RbMgCsF4 in I4mm by rev-vdW-DF2 → volume 17.9 Å³/atom